First-principles data

formula, space group, case, method, remark, result
Hf5Ag, P4/mmm, -, r²SCAN, without LO-TO splitting, highest optical phonon frequency at Γ 144 cm^-1
HfIr3, Pm-3m, -, DFT-LDA, -, density of electronic states g(E) within roughly 0.2 eV on either side of the Fermi level 0.672 states/eV per atom; mean carrier speed at the Fermi energy 5.237 10⁵ m/s
Zn5S4Se, "R3m, No. 160", -, Stillinger-Weber (force field), -, compression modulus 83 GPa
wurtzite beryllium telluride, -, +0.75% biaxial strain in the (11-20) plane, r²SCAN, -, volume 23.0 Å^3/atom